With r²SCAN + SOC, we obtain for MoRu5V6 (Cmmm) an anisotropy constant K of 0.0018 MJ/m³ and a magnetocrystalline anisotropy (MCA) of 0.0003 meV per magnetic atom.